Computed values

## Si_Ga accompanied by added H near the interface of an a-SiO₂ layer on a-InGaZnO₄ (model #2), d_int = 4.2 Å (in a-InGaZnO₄, from interface #1)
DFT-r2SCAN results
remark: one site in one model; not checked against measurements
Eb (positive if bound) vs. interstitial H 5.0 Å into amorphous InGaZnO₄, EF at the valence band maximum of amorphous InGaZnO₄: -0.24 eV
H binding energy relative to interstitial H 5.0 Å into a-InGaZnO₄, positive if bound, EF at midgap of a-InGaZnO₄: -0.24 eV
EB, positive when bound, relative to interstitial H 5.0 Å deep in amorphous InGaZnO₄, EF = E_CBM of amorphous InGaZnO₄: -0.24 eV